First-principles data

* HfPtS4 (P1): r²SCAN+rVV10 computed lowest direct bandgap 1.208 eV
* monoclinic C2I4O2Pt2 (C2/c, monoclinic), (010)-plane biaxial strain: +0.8%: r²SCAN+SOC computed lowest direct bandgap 1.791 eV